Calculated properties

| crystal | space group | functional | result |
|---|---|---|---|
| BeZnSe2 | #26 | DFT (r2SCAN) | minimum optical phonon frequency ω_min at the Γ point (imaginary modes negative) 63.98 cm⁻¹ |
| Hf3Sn | #223 | DFT (r2SCAN) | density of states N(E) averaged over approximately EF ± 0.4 eV 1.052 states/eV per atom |